{"formula": "BaB₂ZrO₆", "sg": "R-3", "case": "(0001) plane strained biaxially by -1%", "xc": "optB88-vdW", "calculated band gap [eV]": 4.62}
{"formula": "B2 AuZn", "sg": "Pm-3m", "case": "+2% biaxial strain in the (001) plane, other dimensions held", "xc": "PBE", "density of states within about 0.2 eV of the Fermi level [states/eV per atom]": 0.250, "mean Fermi velocity [10⁵ m/s]": 14.47, "energy relative to the unstrained cell [meV/atom]": 7.771, "mean in-plane stress, positive in tension [GPa]": 4.039}
{"formula": "potassium tantalum niobium oxide (K₃Ta₂NbO₉)", "sg": "P4/mmm", "case": "shear strain of +4.5% between the [100] and [001] directions", "xc": "r²SCAN", "energy relative to the unstrained cell [meV/atom]": 8.498, "shear stress [GPa]": 4.766}
{"formula": "indium gallium phosphide (In₃GaP₄)", "sg": "P-43m", "case": "-2% uniaxial deformation along [111]", "xc": "PBEsol", "energy relative to the unstrained cell [meV/atom]": 3.572, "uniaxial stress, positive in tension [GPa]": -2.340}